DFT results

At the PBEsol on HSE06 bands with spin–orbit coupling level, indium nitride (F4̄3m) shows an electron mobility averaged over all directions at 300 K of 11320 cm² V⁻¹ s⁻¹, a μe along the stress axis at 300 K of 11320 cm² V⁻¹ s⁻¹, a μn (⊥ stress, avg., 300 K) of 11320 cm² V⁻¹ s⁻¹ and an average hole mobility perpendicular to the stress at 300 K of 98.10 cm² V⁻¹ s⁻¹. Measurements on InN (F-43m) find an electron mobility of 220 cm²/(V s) (zincblende, 300 K). Measurements on InN (wurtzite, P63mc) find a hole mobility of 30 cm²/(V s) (300 K).
At the PBEsol on HSE06 bands with spin–orbit coupling level, Sc₂InAlN₄ (R3m) (+1.5% isotropic strain within the (0001) plane) shows an electron mobility averaged over all directions at 300 K of 198.2 cm² V⁻¹ s⁻¹, an electron mobility μn (avg. in strained plane, T = 300 K) of 221.5 cm² V⁻¹ s⁻¹, an electron mobility perpendicular to the strained plane at 300 K of 151.7 cm² V⁻¹ s⁻¹, a direction-averaged hole drift mobility at 300 K of 122.4 cm² V⁻¹ s⁻¹, a μh (strain-plane average, 300 K) of 63.80 cm² V⁻¹ s⁻¹ and a μh (300 K, perpendicular to the strained plane) of 239.5 cm² V⁻¹ s⁻¹.
According to PBEsol on HSE06 bands with spin–orbit coupling, GeSi₅ (P3m1) (-2.25% isotropic strain within the (0001) plane) (remark: doubtful) has an electron mobility averaged over all directions at 300 K of 648.9 cm² V⁻¹ s⁻¹, an electron mobility μn (avg. in strained plane, T = 300 K) of 516.8 cm² V⁻¹ s⁻¹ and an electron mobility perpendicular to the strained plane at 300 K of 913.0 cm² V⁻¹ s⁻¹.
According to PBEsol on HSE06 bands with spin–orbit coupling, SrCdSbH (P3m1) has an electron mobility averaged over all directions at 300 K of 165.0 cm² V⁻¹ s⁻¹, a μe in the basal plane at 300 K of 199.1 cm² V⁻¹ s⁻¹, a c-axis electron mobility at 300 K of 96.72 cm² V⁻¹ s⁻¹, a direction-averaged hole drift mobility at 300 K of 244.0 cm² V⁻¹ s⁻¹, a hole mobility in the ab plane at 300 K of 330.4 cm² V⁻¹ s⁻¹ and a hole mobility parallel to c at T = 300 K of 71.15 cm² V⁻¹ s⁻¹.
According to PBEsol on HSE06 bands with spin–orbit coupling, MgZnS2 (P-4m2) (remark: doubtful) has an electron mobility averaged over all directions at 300 K of 305.5 cm² V⁻¹ s⁻¹, a μe in the basal plane at 300 K of 308.0 cm² V⁻¹ s⁻¹, a c-axis electron mobility at 300 K of 300.6 cm² V⁻¹ s⁻¹, an electron mobility μn (avg. in strained plane, T = 300 K) of 308.0 cm² V⁻¹ s⁻¹, an electron mobility perpendicular to the strained plane at 300 K of 300.6 cm² V⁻¹ s⁻¹ and a direction-averaged hole drift mobility at 300 K of 19.34 cm² V⁻¹ s⁻¹.
According to PBEsol on HSE06 bands with spin–orbit coupling, Sc₂Se₂Te (Immm) (pressurized to 4 GPa) has an electron mobility averaged over all directions at 300 K of 87.64 cm² V⁻¹ s⁻¹ and a direction-averaged hole drift mobility at 300 K of 307.6 cm² V⁻¹ s⁻¹.
At the PBEsol on HSE06 bands with spin–orbit coupling level, Cd3SSe2 (P3m1) shows an electron mobility averaged over all directions at 300 K of 628.1 cm² V⁻¹ s⁻¹, a μe in the basal plane at 300 K of 631.7 cm² V⁻¹ s⁻¹, a c-axis electron mobility at 300 K of 620.8 cm² V⁻¹ s⁻¹, a direction-averaged hole drift mobility at 300 K of 48.75 cm² V⁻¹ s⁻¹, a hole mobility in the ab plane at 300 K of 66.10 cm² V⁻¹ s⁻¹ and a hole mobility parallel to c at T = 300 K of 14.04 cm² V⁻¹ s⁻¹.
According to PBEsol on HSE06 bands with spin–orbit coupling, ZrRuTe (F-43m) has an electron mobility averaged over all directions at 300 K of 158.7 cm² V⁻¹ s⁻¹ and a direction-averaged hole drift mobility at 300 K of 90.31 cm² V⁻¹ s⁻¹.
According to PBEsol on HSE06 bands with spin–orbit coupling, 1T-HfS2 (P-3m1) (+0.5% biaxial strain in the (0001) plane) has an electron mobility averaged over all directions at 300 K of 26.50 cm² V⁻¹ s⁻¹, an electron mobility μn (avg. in strained plane, T = 300 K) of 34.51 cm² V⁻¹ s⁻¹, an electron mobility perpendicular to the strained plane at 300 K of 10.48 cm² V⁻¹ s⁻¹, a direction-averaged hole drift mobility at 300 K of 21.18 cm² V⁻¹ s⁻¹, a μh (strain-plane average, 300 K) of 8.820 cm² V⁻¹ s⁻¹ and a μh (300 K, perpendicular to the strained plane) of 45.91 cm² V⁻¹ s⁻¹.
At the PBEsol on HSE06 bands with spin–orbit coupling level, GeSiO₄ (Cmmm) (-3% isotropic strain within the (001) plane) shows an electron mobility averaged over all directions at 300 K of 370.3 cm² V⁻¹ s⁻¹, an electron mobility μn (avg. in strained plane, T = 300 K) of 321.9 cm² V⁻¹ s⁻¹ and an electron mobility perpendicular to the strained plane at 300 K of 467.1 cm² V⁻¹ s⁻¹.
According to PBEsol on HSE06 bands with spin–orbit coupling, zinc-blende magnesium selenide (F4̄3m) (-1.2% isotropic strain within the (111) plane) has an electron mobility averaged over all directions at 300 K of 321.4 cm² V⁻¹ s⁻¹, an electron mobility μn (avg. in strained plane, T = 300 K) of 316.2 cm² V⁻¹ s⁻¹, an electron mobility perpendicular to the strained plane at 300 K of 331.8 cm² V⁻¹ s⁻¹, a direction-averaged hole drift mobility at 300 K of 21.77 cm² V⁻¹ s⁻¹, a μh (strain-plane average, 300 K) of 28.31 cm² V⁻¹ s⁻¹ and a μh (300 K, perpendicular to the strained plane) of 8.701 cm² V⁻¹ s⁻¹.
According to PBEsol on HSE06 bands with spin–orbit coupling, AlB₂N₃ (P3m1) has an electron mobility averaged over all directions at 300 K of 350.9 cm² V⁻¹ s⁻¹, a μe in the basal plane at 300 K of 294.4 cm² V⁻¹ s⁻¹, a c-axis electron mobility at 300 K of 463.9 cm² V⁻¹ s⁻¹, a direction-averaged hole drift mobility at 300 K of 40.89 cm² V⁻¹ s⁻¹, a hole mobility in the ab plane at 300 K of 56.70 cm² V⁻¹ s⁻¹ and a hole mobility parallel to c at T = 300 K of 9.291 cm² V⁻¹ s⁻¹.
According to PBEsol on HSE06 bands with spin–orbit coupling, YAgTe2 (P3m1) has an electron mobility averaged over all directions at 300 K of 26.74 cm² V⁻¹ s⁻¹, a μe in the basal plane at 300 K of 32.01 cm² V⁻¹ s⁻¹ and a c-axis electron mobility at 300 K of 16.21 cm² V⁻¹ s⁻¹.
According to PBEsol on HSE06 bands with spin–orbit coupling, GaAl2BP4 (Pmm2) has an electron mobility averaged over all directions at 300 K of 408.1 cm² V⁻¹ s⁻¹ and a direction-averaged hole drift mobility at 300 K of 339.8 cm² V⁻¹ s⁻¹.
At the PBEsol on HSE06 bands with spin–orbit coupling level, aluminum monotelluride (R3̄m) shows an electron mobility averaged over all directions at 300 K of 97.22 cm² V⁻¹ s⁻¹, a μe in the basal plane at 300 K of 79.08 cm² V⁻¹ s⁻¹, a c-axis electron mobility at 300 K of 133.5 cm² V⁻¹ s⁻¹, a direction-averaged hole drift mobility at 300 K of 198.3 cm² V⁻¹ s⁻¹, a hole mobility in the ab plane at 300 K of 90.56 cm² V⁻¹ s⁻¹ and a hole mobility parallel to c at T = 300 K of 413.9 cm² V⁻¹ s⁻¹.
At the PBEsol on HSE06 bands with spin–orbit coupling level, MgZn₂Se₂Te (P3m1) shows an electron mobility averaged over all directions at 300 K of 612.6 cm² V⁻¹ s⁻¹, a μe in the basal plane at 300 K of 610.0 cm² V⁻¹ s⁻¹, a c-axis electron mobility at 300 K of 617.7 cm² V⁻¹ s⁻¹, a direction-averaged hole drift mobility at 300 K of 40.95 cm² V⁻¹ s⁻¹, a hole mobility in the ab plane at 300 K of 61.12 cm² V⁻¹ s⁻¹ and a hole mobility parallel to c at T = 300 K of 0.622 cm² V⁻¹ s⁻¹.
According to PBEsol on HSE06 bands with spin–orbit coupling, CdZn₂S₂Se (P3m1) has an electron mobility averaged over all directions at 300 K of 471.3 cm² V⁻¹ s⁻¹, a μe in the basal plane at 300 K of 461.4 cm² V⁻¹ s⁻¹, a c-axis electron mobility at 300 K of 491.2 cm² V⁻¹ s⁻¹, a direction-averaged hole drift mobility at 300 K of 47.72 cm² V⁻¹ s⁻¹, a hole mobility in the ab plane at 300 K of 66.71 cm² V⁻¹ s⁻¹ and a hole mobility parallel to c at T = 300 K of 9.742 cm² V⁻¹ s⁻¹.
According to PBEsol on HSE06 bands with spin–orbit coupling, In₂TeSe (R3m) has an electron mobility averaged over all directions at 300 K of 1338 cm² V⁻¹ s⁻¹, a μe in the basal plane at 300 K of 1024 cm² V⁻¹ s⁻¹, a c-axis electron mobility at 300 K of 1964 cm² V⁻¹ s⁻¹, a direction-averaged hole drift mobility at 300 K of 244.9 cm² V⁻¹ s⁻¹, a hole mobility in the ab plane at 300 K of 90.31 cm² V⁻¹ s⁻¹ and a hole mobility parallel to c at T = 300 K of 554.0 cm² V⁻¹ s⁻¹.
At the PBEsol on HSE06 bands with spin–orbit coupling level, MgBeZn2O4 (I-42m) shows an electron mobility averaged over all directions at 300 K of 206.0 cm² V⁻¹ s⁻¹, a μe in the basal plane at 300 K of 203.8 cm² V⁻¹ s⁻¹ and a c-axis electron mobility at 300 K of 210.5 cm² V⁻¹ s⁻¹.
According to PBEsol on HSE06 bands with spin–orbit coupling, AlPS4 (I-4) has an electron mobility averaged over all directions at 300 K of 37.81 cm² V⁻¹ s⁻¹, a μe in the basal plane at 300 K of 30.72 cm² V⁻¹ s⁻¹, a c-axis electron mobility at 300 K of 52.01 cm² V⁻¹ s⁻¹, a direction-averaged hole drift mobility at 300 K of 16.01 cm² V⁻¹ s⁻¹, a hole mobility in the ab plane at 300 K of 15.16 cm² V⁻¹ s⁻¹ and a hole mobility parallel to c at T = 300 K of 17.72 cm² V⁻¹ s⁻¹.
According to PBEsol on HSE06 bands with spin–orbit coupling, NaAgS (F4̄3m) has an electron mobility averaged over all directions at 300 K of 169.2 cm² V⁻¹ s⁻¹.
At the PBEsol on HSE06 bands with spin–orbit coupling level, InAl₃Sb₄ (P4̄3m) shows an electron mobility averaged over all directions at 300 K of 1488 cm² V⁻¹ s⁻¹ and a direction-averaged hole drift mobility at 300 K of 405.1 cm² V⁻¹ s⁻¹.
According to PBEsol on HSE06 bands with spin–orbit coupling, NaBiSeTe (R3m) (remark: doubtful) has an electron mobility averaged over all directions at 300 K of 169.1 cm² V⁻¹ s⁻¹, a μe in the basal plane at 300 K of 223.5 cm² V⁻¹ s⁻¹ and a c-axis electron mobility at 300 K of 60.18 cm² V⁻¹ s⁻¹.
At the PBEsol on HSE06 bands with spin–orbit coupling level, In₂AlN₃ (P3m1) (under uniaxial strain of -0.5% in the [0001] direction) shows an electron mobility averaged over all directions at 300 K of 1805 cm² V⁻¹ s⁻¹, a μe along the stress axis at 300 K of 1904 cm² V⁻¹ s⁻¹, a μn (⊥ stress, avg., 300 K) of 1755 cm² V⁻¹ s⁻¹, a direction-averaged hole drift mobility at 300 K of 59.51 cm² V⁻¹ s⁻¹, a hole mobility along the stress direction at 300 K of 16.78 cm² V⁻¹ s⁻¹ and an average hole mobility perpendicular to the stress at 300 K of 80.88 cm² V⁻¹ s⁻¹.